DFT results

| formula | space group | case | functional | result |
|---|---|---|---|---|
| B5N4P | I-4 | (100) surface, 9.0 Å film | mBEEF | computed smallest direct gap 1.975 eV |
| CuRhSi2Zr | #119 | (100) face, 7.5 Å film | HSE06 | computed band gap 0.00 eV |